Computed values

| Compound | Space group | Case | Functional | Remark | Result |
|---|---|---|---|---|---|
| N3≡Si• dangling bond near the Si<sub>3</sub>N<sub>4</sub>/Al<sub>0.25</sub>Ga<sub>0.75</sub>N polar-face interfaces | - | 1.0 Å into the amorphous Si3N4 from interface 2, the N face, (000-1), of Al0.25Ga0.75N against Si3N4, total charge 0, reaction: among the atoms of Si• + HCl, a step that breaks N-Si and Si-H and forms N-H and Si-Cl | HSE06 + transition-state theory with a kT/h prefactor | one path at one site in one model; a more direct path may be much lower; the dangling bond's spin starts on another atom; not checked against measurements | log10 of the zero-point-energy-corrected forward reaction frequency in Hz (s⁻¹) at 125 °C -0.2; log10 of the zero-point-energy-corrected forward reaction frequency in Hz (s⁻¹) at 400 °C 5.4 |
| Cl-capped Si(100)-(2×1) dimer surface, one Cl per dimer atom, after F substitution of 3.4 Cl per square nanometre | - | reaction Cl(surface) + HF(g) → F(surface) + HCl(g), cell area 1.18 nm² | RPA@PBEsol//r2SCAN+rVV10 | r2SCAN+rVV10 missed its lab check on metals | coverage-averaged reaction energy, 0 → this coverage -0.15 eV |
| bare W(110) | - | ordered monolayer of the sulfonic acid C6H6O3S (R-SO3H → RSO3* + ½ H2, R = phenyl), 3.54 molecules per nm², 1 per cell | optB88-vdW on rev-vdW-DF2 geometries | not checked against measurements; noisy by about 0.05 eV | φ (uncoated substrate) 5.06 eV |
| a-InZnO (In:Zn = 1:2) | - | O atom (bonded to 4 In at 2.11 to 2.32 Å), no defects, quench #1 | r²SCAN | such values missed their lab check; a learned potential made the glass | ¹⁷O quadrupole coupling constant (C_Q) -2.03 MHz; quadrupole asymmetry parameter η 0.52 |
| gaseous RhOCl⁻ | - | quartet, anion of: chlorooxorhodium | r2SCAN-D4//ωB97X-D3(BJ) | the doublet is spin-contaminated, so the true gap may differ much | ΔE<sub>el</sub>(quartet → doublet) 0.16 eV |
| aqueous cleavage of the Si-N bond of SiH3-NHSiH3 (a cluster model of hydrogen-rich nitride or polysilazane) by F⁻ | - | 1 M etchant, 3 more waters treated explicitly, associative channel | ωB97M-V/SMD//B3LYP-D4 | this method missed its lab check; no saddle was found, so a constrained structure stands in for it | TS3 electronic energy (Si-N bond breaks, vs. free reactants) 29.2 kJ/mol |
| free-standing 2H-WSe<sub>2</sub> monolayer with an adsorbed Pd atom | - | - | HSE06 | such values missed their lab check | (+1/0) donor level above the valence band -0.29 eV; (+1/0) donor level below the conduction band 2.37 eV; position of the +1/0 defect transition level relative to E<sub>vac</sub> -5.77 eV |
| AlPt | P2<sub>1</sub>3 | freestanding 0.56 nm (111) film, asymmetric slab of 8 atomic layers, Pt-terminated top surface cut 0.87 Å above the next Al layer | PBEsol + non-self-consistent spin-orbit coupling on rescaled r2SCAN geometries | - | DOS at E<sub>F</sub> 0.466 states/(eV atom) |